DFT results

r²SCAN+SOC run on Ca2Ag3TaO6 (space group C2/m), holes finished: Seebeck coefficient S at room temperature and doping concentration 1e+18 cm⁻³ = 793 uV/K, Seebeck coefficient S at room temperature and doping concentration 1e+19 cm⁻³ = 595 uV/K, Seebeck coefficient S at room temperature and doping concentration 1e+20 cm⁻³ = 397 uV/K, Seebeck coefficient S at room temperature and doping concentration 1e+21 cm⁻³ = 200 uV/K
HSE06+SOC run on rhombohedral KZn2(BO3)Cl2 (space group R32), free holes finished: Seebeck coefficient S at room temperature and doping concentration 1e+18 cm⁻³ = 675 uV/K, Seebeck coefficient S at room temperature and doping concentration 1e+19 cm⁻³ = 476 uV/K, Seebeck coefficient S at room temperature and doping concentration 1e+20 cm⁻³ = 278 uV/K, Seebeck coefficient S at room temperature and doping concentration 1e+21 cm⁻³ = 93 uV/K
r²SCAN+SOC run on BaZnP2O7 (space group P-1), electrons finished: Seebeck coefficient S at room temperature and doping concentration 1e+18 cm⁻³ = -416 uV/K, Seebeck coefficient S at room temperature and doping concentration 1e+19 cm⁻³ = -224 uV/K, Seebeck coefficient S at room temperature and doping concentration 1e+20 cm⁻³ = -75 uV/K
r²SCAN+SOC run on tetragonal ordered Ba0.5Sr0.5TiO3 (space group P4/mmm), free holes finished: Seebeck coefficient S at room temperature and doping concentration 1e+18 cm⁻³ = 726 uV/K, Seebeck coefficient S at room temperature and doping concentration 1e+19 cm⁻³ = 528 uV/K, Seebeck coefficient S at room temperature and doping concentration 1e+20 cm⁻³ = 332 uV/K, Seebeck coefficient S at room temperature and doping concentration 1e+21 cm⁻³ = 152 uV/K
r²SCAN+SOC run on orthorhombic barium digermanate (space group Cmce), free holes finished: Seebeck coefficient S at room temperature and doping concentration 1e+18 cm⁻³ = 673 uV/K, Seebeck coefficient S at room temperature and doping concentration 1e+19 cm⁻³ = 475 uV/K, Seebeck coefficient S at room temperature and doping concentration 1e+20 cm⁻³ = 278 uV/K, Seebeck coefficient S at room temperature and doping concentration 1e+21 cm⁻³ = 92 uV/K
HSE06+SOC run on BaTiN2 (space group P4/nmm), holes finished: Seebeck coefficient S at room temperature and doping concentration 1e+18 cm⁻³ = 667 uV/K, Seebeck coefficient S at room temperature and doping concentration 1e+19 cm⁻³ = 468 uV/K, Seebeck coefficient S at room temperature and doping concentration 1e+20 cm⁻³ = 270 uV/K, Seebeck coefficient S at room temperature and doping concentration 1e+21 cm⁻³ = 83 uV/K
r²SCAN+SOC run on monoclinic Hf3Pd4As4 (space group Pm), conduction electrons (remark: The undoped crystal's own electrons and holes change the coefficient by 10 μV/K or more up to 10²⁰ per cm³ at 300 K, up to 10²¹ at 600 K and up to 10²¹ at 900 K, and the second set's often at heavier doping and lower temperature too. Those values, of which some even have their sign reversed, hang on the overlap, and on giving electrons and holes the same relaxation time. r2SCAN can close a real gap. HSE06 gives these bands no gap) finished: Seebeck coefficient S at room temperature and doping concentration 1e+18 cm⁻³ = -15 uV/K, Seebeck coefficient S at room temperature and doping concentration 1e+19 cm⁻³ = -15 uV/K, Seebeck coefficient S at room temperature and doping concentration 1e+20 cm⁻³ = -19 uV/K, Seebeck coefficient S at room temperature and doping concentration 1e+21 cm⁻³ = -23 uV/K
r²SCAN+SOC run on La2MgPtO6 (space group R-3), electrons finished: Seebeck coefficient S at room temperature and doping concentration 1e+18 cm⁻³ = -664 uV/K, Seebeck coefficient S at room temperature and doping concentration 1e+19 cm⁻³ = -466 uV/K, Seebeck coefficient S at room temperature and doping concentration 1e+20 cm⁻³ = -271 uV/K, Seebeck coefficient S at room temperature and doping concentration 1e+21 cm⁻³ = -104 uV/K